Relaxed structures from a DFT study of Sn on In's site at the In core of the 30° Shockley partial in InP (F-43m)

They can include metastable forms and reference structures, such as a clean host or a free molecule. Learned potentials proposed many of the starting structures, and made any amorphous part.

The defect in the perfect supercell (In287P288Sn), relaxed in r2SCAN:
576
Lattice="21.7031 -20.4618 0 21.7031 20.4618 0 0 0 16.707" pbc="T T T"
P 21.703 -17.903 0
In 24.115 -17.051 0
P 16.88 -14.493 0
P 24.114 -14.493 0
In 19.292 -13.64 0
In 26.525 -13.643 0.001
P 12.058 -11.084 0
P 19.292 -11.083 0
P 26.527 -11.083 0
In 14.469 -10.231 0
In 21.703 -10.23 0
In 28.936 -10.235 0.003
P 14.469 -7.674 0
P 21.704 -7.672 0
In 9.646 -6.822 0.001
In 16.88 -6.821 0
In 24.114 -6.82 0
In 31.343 -6.807 0.026
P 9.646 -4.264 0
P 16.88 -4.263 0
P 24.113 -4.262 0
P 31.341 -4.258 -0.001
P 38.589 -4.256 0.006
In 4.825 -3.411 0
In 12.057 -3.412 0
In 19.29 -3.41 0
In 26.52 -3.407 0.001
In 33.745 -3.41 0.025
P 4.823 -0.853 0
P 12.057 -0.854 0
P 19.291 -0.852 0
P 26.524 -0.851 -0.001
P 40.996 -0.849 0.001
In 0.004 0.003 0
In 7.235 -0.002 0
In 14.468 -0.003 0
In 21.702 0 0
In 28.933 0.003 0.001
In 36.174 0.003 0.003
P 7.233 2.556 0
P 14.469 2.556 0
P 21.703 2.558 -0.001
P 28.937 2.559 -0.001
P 36.172 2.557 0
In 9.644 3.405 0
In 16.88 3.406 0
In 24.114 3.41 -0.001
In 31.348 3.411 0
In 38.584 3.412 0.001
P 9.643 5.965 0.001
P 16.882 5.967 0.001
P 24.115 5.968 0
P 31.349 5.967 0
In 12.055 6.804 0.002
In 19.295 6.815 0
In 26.527 6.821 0
In 33.76 6.821 0
P 12.053 9.37 0.006
P 19.295 9.375 0.001
P 26.527 9.378 0
In 21.709 10.229 0
In 28.939 10.23 0
P 21.705 12.787 0.002
P 28.938 12.788 0.001
In 24.118 13.641 0.001
P 24.115 16.199 0
In 19.306 17.059 0.001
In 20.499 -17.049 2.089
P 20.497 -14.492 2.088
P 27.729 -14.496 2.089
In 15.675 -13.639 2.088
In 22.909 -13.64 2.088
P 15.675 -11.082 2.088
P 22.909 -11.083 2.088
P 30.139 -11.089 2.09
In 10.852 -10.231 2.089
In 18.086 -10.229 2.088
In 25.319 -10.231 2.089
P 10.852 -7.674 2.089
P 18.087 -7.672 2.088
P 25.324 -7.673 2.086
P 32.551 -7.681 2.095
In 13.263 -6.822 2.089
In 20.497 -6.82 2.088
In 27.733 -6.82 2.088
In 34.945 -6.806 2.106
P 6.029 -4.264 2.089
P 13.263 -4.264 2.089
P 20.497 -4.262 2.089
P 27.73 -4.263 2.087
P 34.971 -4.257 2.094
In 8.441 -3.412 2.089
In 15.674 -3.412 2.089
In 22.907 -3.409 2.089
In 30.135 -3.405 2.096
In 37.385 -3.4 2.096
P 1.206 -0.852 2.089
P 8.44 -0.854 2.088
P 15.674 -0.853 2.089
P 22.908 -0.852 2.088
P 30.143 -0.851 2.087
P 37.38 -0.847 2.09
In 3.619 -0.001 2.089
In 10.851 -0.003 2.088
In 18.085 -0.001 2.089
In 25.318 0.001 2.089
In 32.555 -0.001 2.087
In 39.794 0.006 2.09
P 3.616 2.557 2.089
P 10.851 2.556 2.088
P 18.086 2.558 2.089
P 25.32 2.558 2.088
P 32.556 2.555 2.086
P 39.79 2.561 2.089
In 6.028 3.407 2.089
In 13.263 3.405 2.089
In 20.498 3.409 2.088
In 27.731 3.411 2.088
In 34.966 3.412 2.089
P 13.264 5.966 2.09
P 20.499 5.967 2.089
P 27.732 5.968 2.088
P 34.967 5.968 2.088
In 8.437 6.813 2.091
In 15.673 6.82 2.086
In 22.911 6.819 2.089
In 30.144 6.82 2.088
P 15.672 9.387 2.086
P 22.91 9.377 2.089
P 30.144 9.377 2.089
In 10.844 10.22 2.097
In 18.09 10.228 2.086
In 25.322 10.23 2.089
P 18.078 12.787 2.086
P 25.32 12.788 2.09
In 20.497 13.642 2.087
In 27.733 13.64 2.089
P 20.499 16.199 2.09
In 22.913 17.052 2.089
P 21.703 -17.903 4.177
In 24.115 -17.052 4.177
P 16.881 -14.491 4.177
P 24.113 -14.494 4.177
In 19.292 -13.639 4.177
In 26.524 -13.644 4.178
P 12.058 -11.083 4.177
P 19.292 -11.082 4.177
P 26.523 -11.085 4.177
In 14.47 -10.23 4.177
In 21.703 -10.23 4.177
In 28.932 -10.235 4.179
P 14.469 -7.673 4.177
P 21.705 -7.672 4.176
P 28.935 -7.676 4.177
In 9.646 -6.822 4.177
In 16.881 -6.82 4.177
In 24.115 -6.82 4.175
In 31.341 -6.819 4.185
P 9.645 -4.264 4.177
P 16.88 -4.262 4.177
P 24.114 -4.263 4.176
P 31.35 -4.263 4.177
P 38.587 -4.26 4.178
In 4.825 -3.412 4.177
In 12.057 -3.412 4.177
In 19.291 -3.409 4.177
In 26.523 -3.409 4.177
In 33.757 -3.403 4.185
P 4.823 -0.854 4.177
P 12.057 -0.854 4.177
P 19.291 -0.851 4.177
P 26.526 -0.853 4.175
P 40.997 -0.85 4.178
P 33.763 -0.85 4.177
In 0.003 0.002 4.177
In 7.235 -0.003 4.177
In 14.468 -0.002 4.177
In 21.702 0 4.177
In 28.936 0.002 4.177
In 36.173 0.007 4.179
P 7.233 2.555 4.177
P 14.469 2.557 4.177
P 21.703 2.558 4.177
P 28.938 2.558 4.176
P 36.173 2.561 4.177
In 9.645 3.405 4.177
In 16.879 3.41 4.176
In 24.114 3.41 4.177
In 31.349 3.41 4.175
In 38.584 3.415 4.177
P 9.644 5.964 4.178
P 16.879 5.971 4.175
P 24.115 5.968 4.177
P 31.35 5.967 4.176
In 12.055 6.813 4.178
In 19.292 6.819 4.176
In 26.527 6.82 4.177
In 33.761 6.822 4.177
P 12.056 9.373 4.179
P 19.29 9.379 4.176
P 26.526 9.377 4.177
In 14.464 10.227 4.178
In 21.704 10.23 4.176
In 28.939 10.229 4.177
P 14.47 12.787 4.17
P 21.699 12.788 4.175
P 28.937 12.787 4.178
In 16.881 13.646 4.178
In 24.114 13.641 4.176
P 24.115 16.198 4.177
In 19.297 17.056 4.178
In 20.499 -17.049 6.265
P 20.497 -14.492 6.265
P 27.73 -14.496 6.265
In 15.675 -13.638 6.265
In 22.908 -13.641 6.265
P 15.675 -11.082 6.265
P 22.908 -11.083 6.266
P 30.141 -11.087 6.265
In 10.853 -10.231 6.265
In 18.087 -10.229 6.265
In 25.318 -10.232 6.266
P 10.852 -7.674 6.265
P 18.087 -7.672 6.265
P 25.319 -7.674 6.265
P 32.556 -7.677 6.265
In 13.263 -6.821 6.265
In 20.499 -6.82 6.265
In 27.727 -6.82 6.265
In 34.964 -6.819 6.264
P 6.028 -4.265 6.266
P 13.263 -4.263 6.265
P 20.497 -4.262 6.265
P 27.732 -4.264 6.264
P 34.97 -4.263 6.265
In 8.44 -3.413 6.265
In 15.674 -3.411 6.265
In 22.908 -3.41 6.264
In 30.14 -3.407 6.264
In 37.38 -3.403 6.264
P 1.207 -0.852 6.266
P 8.44 -0.855 6.265
P 15.674 -0.852 6.265
P 22.909 -0.853 6.264
P 30.144 -0.852 6.264
P 37.38 -0.849 6.265
In 3.619 -0.001 6.265
In 10.851 -0.003 6.265
In 18.084 0.001 6.265
In 25.319 0 6.264
In 32.553 0.005 6.265
In 39.792 0.005 6.265
P 3.617 2.557 6.265
P 10.851 2.555 6.265
P 18.085 2.561 6.265
P 25.321 2.557 6.264
P 32.556 2.559 6.265
P 39.79 2.561 6.265
In 6.028 3.407 6.265
In 13.262 3.406 6.265
In 20.497 3.41 6.265
In 27.732 3.411 6.265
In 34.966 3.414 6.266
P 13.263 5.965 6.265
P 20.497 5.969 6.265
P 27.733 5.967 6.265
P 34.967 5.97 6.266
In 8.437 6.815 6.265
In 15.673 6.818 6.265
In 22.91 6.82 6.265
In 30.145 6.819 6.265
P 15.673 9.379 6.264
P 22.908 9.378 6.265
P 30.144 9.377 6.265
In 10.846 10.226 6.265
In 18.086 10.23 6.264
In 25.321 10.23 6.265
P 18.084 12.789 6.264
P 25.317 12.788 6.265
In 20.498 13.643 6.265
In 27.731 13.64 6.265
P 20.499 16.2 6.265
In 22.912 17.053 6.266
In 31.341 -6.818 8.345
In 33.756 -3.404 8.344
P 21.703 -17.903 8.354
In 24.115 -17.052 8.354
P 16.881 -14.491 8.354
P 24.113 -14.494 8.354
In 19.292 -13.639 8.354
In 26.524 -13.644 8.353
P 12.058 -11.083 8.354
P 19.292 -11.082 8.354
P 26.524 -11.085 8.354
In 14.47 -10.23 8.354
In 21.703 -10.23 8.354
In 28.933 -10.234 8.351
P 14.469 -7.672 8.354
P 21.704 -7.672 8.354
P 28.936 -7.675 8.353
In 9.646 -6.822 8.353
In 16.88 -6.82 8.354
In 24.115 -6.821 8.354
P 9.646 -4.264 8.354
P 16.88 -4.262 8.354
P 24.114 -4.263 8.353
P 31.349 -4.262 8.353
P 38.587 -4.26 8.35
In 4.825 -3.411 8.354
In 12.057 -3.412 8.354
In 19.291 -3.41 8.353
In 26.523 -3.409 8.351
P 4.823 -0.854 8.354
P 12.057 -0.854 8.354
P 19.291 -0.851 8.352
P 26.526 -0.853 8.352
P 33.762 -0.85 8.353
P 40.997 -0.85 8.353
In 0.003 0.002 8.354
In 7.235 -0.003 8.354
In 14.468 -0.002 8.354
In 21.702 0 8.352
In 28.935 0.002 8.352
In 36.172 0.006 8.351
P 7.233 2.556 8.354
P 14.469 2.557 8.354
P 21.704 2.558 8.352
P 28.938 2.558 8.353
P 36.173 2.561 8.354
In 9.645 3.405 8.354
In 16.879 3.411 8.354
In 24.115 3.41 8.352
In 31.35 3.41 8.355
In 38.584 3.414 8.353
P 9.644 5.965 8.353
P 16.879 5.972 8.354
P 24.116 5.968 8.353
P 31.351 5.967 8.355
In 12.055 6.813 8.352
In 19.292 6.819 8.353
In 26.527 6.82 8.353
In 33.761 6.822 8.354
P 12.056 9.373 8.35
P 19.29 9.379 8.353
P 26.526 9.378 8.353
In 14.465 10.227 8.351
In 21.704 10.23 8.353
In 28.939 10.23 8.353
P 14.471 12.787 8.357
P 21.699 12.788 8.354
P 28.937 12.787 8.353
In 16.882 13.646 8.351
In 24.114 13.641 8.354
P 24.115 16.198 8.354
In 19.298 17.057 8.352
In 20.499 -17.049 10.442
P 20.497 -14.492 10.442
P 27.73 -14.496 10.442
In 15.675 -13.639 10.442
In 22.909 -13.641 10.442
P 15.675 -11.083 10.442
P 22.909 -11.083 10.443
P 30.14 -11.088 10.44
In 10.852 -10.231 10.442
In 18.086 -10.23 10.442
In 25.319 -10.231 10.442
P 10.851 -7.674 10.442
P 18.086 -7.672 10.442
P 25.323 -7.674 10.444
P 32.551 -7.68 10.435
In 13.263 -6.821 10.442
In 20.497 -6.82 10.442
In 27.732 -6.82 10.442
In 34.945 -6.805 10.42
P 6.029 -4.264 10.442
P 13.263 -4.263 10.442
P 20.496 -4.262 10.442
P 27.729 -4.263 10.442
P 34.972 -4.257 10.435
In 8.441 -3.412 10.442
In 15.674 -3.411 10.442
In 22.906 -3.41 10.441
In 30.134 -3.404 10.434
In 37.385 -3.4 10.432
P 1.206 -0.852 10.442
P 8.44 -0.854 10.442
P 15.675 -0.853 10.442
P 22.908 -0.852 10.441
P 30.143 -0.85 10.441
P 37.38 -0.848 10.439
In 3.619 0 10.442
In 10.851 -0.003 10.442
In 18.085 -0.001 10.441
In 25.318 0.001 10.44
In 32.555 -0.001 10.442
In 39.793 0.006 10.44
P 3.616 2.557 10.442
P 10.851 2.556 10.442
P 18.086 2.558 10.441
P 25.321 2.558 10.441
P 32.556 2.555 10.444
P 39.789 2.561 10.442
In 6.028 3.408 10.442
In 13.263 3.405 10.442
In 20.498 3.409 10.44
In 27.731 3.412 10.441
In 34.967 3.413 10.442
P 13.264 5.965 10.44
P 20.498 5.968 10.44
P 27.733 5.968 10.442
P 34.967 5.969 10.443
In 8.437 6.814 10.44
In 15.673 6.82 10.444
In 22.911 6.819 10.441
In 30.144 6.821 10.442
P 15.673 9.386 10.444
P 22.91 9.377 10.44
P 30.144 9.378 10.442
In 10.845 10.221 10.433
In 18.09 10.228 10.443
In 25.322 10.23 10.441
P 18.078 12.787 10.443
P 25.32 12.788 10.441
In 20.498 13.643 10.444
In 27.733 13.64 10.441
P 20.5 16.199 10.44
In 22.914 17.053 10.442
P 21.703 -17.902 12.53
In 24.115 -17.051 12.53
P 16.88 -14.494 12.531
P 24.114 -14.493 12.53
In 19.292 -13.64 12.531
In 26.525 -13.642 12.53
P 12.058 -11.084 12.531
P 19.292 -11.083 12.531
P 26.527 -11.083 12.531
In 14.469 -10.23 12.53
In 21.703 -10.23 12.531
In 28.936 -10.234 12.527
P 14.469 -7.673 12.53
P 21.703 -7.673 12.531
P 28.944 -7.675 12.536
In 9.646 -6.822 12.53
In 16.88 -6.821 12.53
In 24.113 -6.82 12.53
In 31.343 -6.806 12.503
P 9.646 -4.264 12.53
P 16.88 -4.263 12.53
P 24.112 -4.263 12.53
P 31.34 -4.257 12.53
P 38.59 -4.258 12.522
In 4.826 -3.41 12.53
In 12.057 -3.412 12.53
In 19.29 -3.41 12.53
In 26.52 -3.408 12.528
In 33.744 -3.41 12.503
P 4.823 -0.853 12.531
P 12.057 -0.854 12.53
P 19.291 -0.852 12.53
P 26.524 -0.851 12.529
P 33.764 -0.859 12.536
P 40.995 -0.849 12.53
In 0.004 0.003 12.531
In 7.235 -0.002 12.531
In 14.469 -0.003 12.53
In 21.702 0 12.529
In 28.933 0.004 12.528
In 36.174 0.003 12.526
P 7.233 2.557 12.53
P 14.469 2.556 12.53
P 21.703 2.558 12.529
P 28.937 2.559 12.53
P 36.172 2.557 12.531
In 9.644 3.405 12.53
In 16.881 3.406 12.529
In 24.114 3.41 12.529
In 31.348 3.412 12.53
In 38.584 3.412 12.53
P 9.643 5.966 12.53
P 16.882 5.967 12.528
P 24.116 5.968 12.529
P 31.35 5.968 12.531
In 12.055 6.805 12.528
In 19.295 6.816 12.529
In 26.527 6.821 12.53
In 33.761 6.822 12.531
P 12.054 9.37 12.523
P 19.296 9.376 12.528
P 26.526 9.378 12.53
In 14.465 10.201 12.539
In 21.709 10.229 12.53
In 28.939 10.231 12.53
P 14.466 12.791 12.536
P 21.705 12.787 12.529
P 28.937 12.788 12.53
In 24.119 13.642 12.53
In 16.908 13.655 12.538
P 24.116 16.199 12.53
In 19.306 17.059 12.528
In 20.497 -17.051 14.619
P 20.497 -14.494 14.619
P 27.733 -14.491 14.619
In 15.675 -13.64 14.619
In 22.908 -13.641 14.619
P 15.675 -11.084 14.619
P 22.909 -11.083 14.619
P 30.147 -11.077 14.619
In 10.852 -10.231 14.619
In 18.086 -10.23 14.619
In 25.319 -10.231 14.619
P 10.851 -7.674 14.619
P 18.086 -7.673 14.619
P 25.322 -7.673 14.618
P 32.567 -7.671 14.617
In 13.263 -6.822 14.619
In 20.496 -6.82 14.619
In 27.728 -6.817 14.618
Sn 34.968 -6.821 14.616
P 6.029 -4.264 14.619
P 13.263 -4.264 14.619
P 20.496 -4.263 14.619
P 27.727 -4.261 14.618
P 34.967 -4.274 14.617
In 8.441 -3.412 14.619
In 15.674 -3.412 14.619
In 22.906 -3.409 14.618
In 30.13 -3.402 14.618
In 37.411 -3.408 14.617
P 1.207 -0.851 14.619
P 8.44 -0.854 14.619
P 15.675 -0.854 14.619
P 22.908 -0.852 14.618
P 37.371 -0.857 14.618
P 30.14 -0.849 14.618
In 3.619 0.001 14.619
In 10.852 -0.003 14.619
In 18.085 -0.001 14.618
In 25.317 0.002 14.618
In 32.549 0.002 14.618
In 39.79 0 14.619
P 3.617 2.559 14.619
P 10.851 2.556 14.619
P 18.086 2.558 14.618
P 25.32 2.558 14.618
P 32.555 2.556 14.618
P 39.787 2.556 14.619
In 6.029 3.41 14.619
In 13.263 3.403 14.619
In 20.498 3.408 14.618
In 27.73 3.412 14.618
In 34.966 3.412 14.619
P 13.263 5.964 14.618
P 20.499 5.967 14.618
P 27.732 5.968 14.618
P 34.966 5.968 14.619
In 8.441 6.819 14.619
In 15.677 6.806 14.619
In 22.911 6.819 14.618
In 30.143 6.821 14.619
P 15.683 9.372 14.619
P 22.911 9.377 14.618
P 30.143 9.378 14.619
In 10.862 10.2 14.618
In 18.098 10.222 14.618
In 25.323 10.23 14.619
P 18.095 12.783 14.618
P 25.321 12.788 14.619
In 20.512 13.643 14.619
In 27.733 13.641 14.619
P 20.5 16.2 14.618
In 22.915 17.054 14.619
P 28.944 -7.675 16.701
P 33.764 -0.858 16.7
In 14.463 10.2 16.698
P 14.463 12.792 16.697
In 16.907 13.657 16.698
